Simulation summary

Formula  Case  Method  Remark  Result
amorphous SiO2 surface with 4.1 OH groups per nm²  band of the antisymmetric deformation of CH3 bonded to C (2 modes per cell) at the reacting site after the step O-H* + Si(nPr)Cl3 → O-Si(nPr)Cl2* + HCl, simulation cell of 1.5 nm²  PBEsol  not checked against measurements; one small patch, and a learned potential made the glass; the product may have lower forms; rough, from few k-points  infrared intensity (per cell, summed over both in-plane directions) 12 km/mol
bare β-Si3N4(0001)  band of the antisymmetric Si-N stretch of N bonded to Hf and two Si (3 modes per cell) at the reacting site after the step HfCl4 → HfCl3* + Cl*, 1.5 nm² cell  rev-vdW-DF2  not checked against measurements; the product may have lower forms  infrared intensity (per cell, field normal to the surface) 48 km/mol
otherwise hydrogen-saturated 2×1 silicon (001) surface  band of the Ge-H stretch of GeH bonded to three Si (one mode per cell) at the reacting site before the step I* + H* → HI(g) (at facing atoms of two dimer rows (Si-I and Ge-H)), simulation cell of 2.4 nm²  r2SCAN+rVV10  not checked against measurements; this method's intensities are noisy on Si and Ge, and weak ones by twofold or more  infrared intensity (per cell, field normal to the surface) 20 km/mol
hydroxylated α-Al2O3(0001) (15.3 bridging OH/nm²)  band of the antisymmetric deformation of CH3 bonded to O (6 modes per cell) at the reacting site after the step O-H* + Hf(OMe)4 → O-Hf(OMe)3* + MeOH, simulation cell of 1.4 nm²  PBEsol  not checked against measurements; the product may have lower forms; rough, from few k-points  infrared intensity (per cell, summed over both in-plane directions) 13 km/mol
bare AlN(10-10)  band of the antisymmetric N-C stretch of CH3 bonded to N (mixed with the skeletal bend at Al bonded to four N; one mode per cell) at the reacting site after the step SiMe3(NMe2) → SiMe3* + NMe2*, 0.9 nm² cell  rev-vdW-DF2  not checked against measurements; the product may have lower forms  infrared intensity (per cell, field normal to the surface) 0.2 km/mol
HfO2(001) (monoclinic, hydroxylated, 7.6 bridging OH/nm²)  band of the bend of OH bonded to two Hf (the highest in wavenumber of 3 such; one mode per cell) at the reacting site after the step O-H* + SiMe3(NMe2) → O-SiMe3* + HNMe2, simulation cell of 1.1 nm²  PBEsol  not checked against measurements; the product may have lower forms; rough, from few k-points  infrared intensity (per cell, summed over both in-plane directions) 160 km/mol
H-covered Ge(111)  band of the rock of AsH2 bonded to Ge (one mode per cell) at the reacting site after the step AsH3(g) + H* → AsH2* + H2(g) (at a surface Ge atom), 1.2 nm² cell  r2SCAN+rVV10  not checked against measurements; this method's intensities are noisy on Si and Ge, and weak ones by twofold or more; the product may have lower forms  infrared intensity (per cell, field normal to the surface) 0.0 km/mol